Calculated properties

- 3R-CuRhO2, (01-15) surface, terminated by a half-occupied layer of RhO2, with Cu beneath, from the bulk band edges: r2SCAN electron affinity 4.38 eV
- half-Heusler ThPtSn, (111) surface, Sn-terminated, with Pt beneath, from the bulk band edges: HSE06 electron affinity 3.69 eV